First-principles data

Compound, Case, Theory, Remark, "Segregation energy at the most stable site, relative to a substitutional site in bulk Mo (negative = favorable segregation) [eV]"
Al solute atom at the Σ9 (221) symmetric tilt grain boundary about the [1-10] axis in body-centred cubic Mo, one solute atom per 0.89 nm², RPBE, the same calculation in r2SCAN missed its lab check, -0.48